Computed values

## VFeSb (P63/mmc)
r²SCAN results
lattice constant a: 4.400 Å
lattice constant c: 5.367 Å
density: 8.434 g/cm³
mean distance to the nearest neighbour: 2.588 Å
shortest distance between two atoms: 2.541 Å

## LuTaO$_{4}$ (P2/c), oxygen-site phosphorus (4-fold site), 1 out of 16
r²SCAN results
substitution energy: 7.79 eV

## WV2O5N (Cmm2), close pair
HSEsol results
density of states within about 0.4 eV of the Fermi level: 0.032 states/eV per atom
spin polarisation near the Fermi level: 99.36 %
net spin moment of the cell: 6 μB
largest spin moment on one atom: 1.494 μB

## (100)-oriented Li$_{2}$HgSiSe$_{4}$ surface (I$\bar{4}$2m), thickness t = 11.4 Å
r²SCAN results
ionization energy: 5.24 eV

## Hf$_{2}$Ta$_{3}$Nb$_{2}$C$_{7}$ (R$\bar{3}$m), carbon-site silicon (next to 3 Nb and 3 Ta), with 14.3% silicon
r2SCAN+SOC results
density of states within about 0.4 eV of the Fermi level: 0.395 states/eV per atom

## Hf$_{2}$FePtSb$_{2}$ (I$\bar{4}$2d)
r²SCAN results
elastic Debye temperature: 309.8 K

## Rb4Hg2O (C2/m), (110) surface, 12.3 Å film
HISS results
calculated band gap: 0.00 eV

## Cu2SiTe4 (I-42m), I substituting for Te, 12.5% I
HSE results
density of states within about 0.4 eV of the Fermi level: 0.492 states/eV per atom

## (11$\bar{2}$0)-oriented EuAuAs surface (P6$_{3}$/mmc), thickness t = 6.6 Å
GGA-PBEsol results
mean distance to the nearest neighbour: 2.715 Å
distance between the film's outermost nuclei: 4.785 Å
shortest distance between two atoms: 2.527 Å

## In$_{7}$P$_{2}$As$_{2}$Sb$_{3}$ (Cm), arsenic-site bismuth (site 2 of 2), 1 out of 6
r2SCAN+SOC results
remark: doubtful: it includes the strain energy of another functional's geometry
substitution energy: 0.82 eV

## (100)-oriented Cs$_{2}$NiBr$_{5}$ surface (I4mm), thickness t = 11.3 Å
HSE results
ionization energy: 6.75 eV

## (100)-oriented Fe$_{4}$Pt$_{4}$Ni surface (I4/mmm), thickness t = 12.1 Å
HSE results
work function: 4.53 eV